DFT results

compound; space group; case; method; remark; result; expt.
HgZnTe2; P2; cadmium incorporated on the zinc sublattice (CdZn) (site 2 of 2), sublattice concentration 1/6; HSE06; -; energy of substitution 0.07 eV; -
Mg4ZrNb3N8; R-3m; neutral nitrogen monovacancy (VN) (next to 3 Mg and 3 Nb), simulation box of 32 atoms; PBEsol; -; DOS near EF (about ±0.4 eV) 0.282 states/eV per atom; -
(0 1 0) Zr4Co surface; Ibam; 6.3 Å thick; HSE06; -; DOS near EF (about ±0.2 eV) 1.073 states/eV per atom; -
(1 0 0) V5Sn surface; Cmmm; 6.5 Å thick; PBEsol; -; E_vac − EF 4.87 eV; -
Sc2HfIr2; P-3m1; -; r2SCAN+SOC; doubtful: it includes the strain energy of another functional's geometry; formation enthalpy -0.95 eV atom⁻¹; -
(0 0 1) LiFeSn2O6 surface; C2/c; 5.5 Å thick; r2SCAN+rVV10; not the ground state; net magnetic moment μ 0.50 Bohr magnetons per atom; -
(1 0 0) Se surface; Cmcm; 12.4 Å thick; HSE06; -; calculated band gap Eg 0.00 eV; bulk Se (hexagonal, P3121): band gap = 1.74 eV (300 K, direct)
K2IrO4; C2/m; neutral iridium monovacancy (VIr), simulation box of 28 atoms; HSE06; -; "DOS near EF (about ±0.4 eV) 0.115 states/eV per atom; electron spin polarization in an energy window around EF 95.03 %; total spin magnetic moment of the cell 1 Bohr magnetons"; -
(3 1 1) VCo3 surface; Pm-3m; 4.2 Å thick; r²SCAN; doubtful: this method may have relaxed the cell to another structure than the given one; "DOS near EF (about ±0.2 eV) 0.804 states/eV per atom; electron spin polarization in an energy window around EF -49.80 %; highest spin moment of any atom 2.109 Bohr magnetons"; -
Sn3Sb2Se6; P-31m; -; r²SCAN; -; "cell parameter a 7.078 Å; length of lattice vector c 7.346 Å"; -
LaPdAl11; P-1; neutral aluminum monovacancy (VAl) (next to 10 Al), simulation box of 26 atoms; r²SCAN; -; DOS near EF (about ±0.4 eV) 0.402 states/eV per atom; -
layered LiNbO2; -; ruthenium incorporated on the niobium sublattice (RuNb), sublattice concentration 1/8; HSE06; -; "calculated widest band gap in the vicinity of the Fermi level 1.043 eV; calculated HOMO-LUMO gap 0.000 eV"; -
Gd3AlO6; Cmc21; neutral Gd vacancy (site 2 of 2), 40-atom cell; r²SCAN; -; "total spin magnetic moment of the cell 74 Bohr magnetons; highest spin moment of any atom 6.905 Bohr magnetons"; -
Nb5Ru; Cmmm; -; AM05; -; calculated band gap Eg 0.00 eV; -
Cu5Ge; C2/m; (100) surface, 3.8 Å film; SevenNet-0 (machine-learned potential); -; surface energy 1.44 J m-2; -
(0 1 0) W2MoVO8 surface; Cmmm; 10.2 Å thick; r²SCAN; doubtful; surface energy 1.14 J m-2; -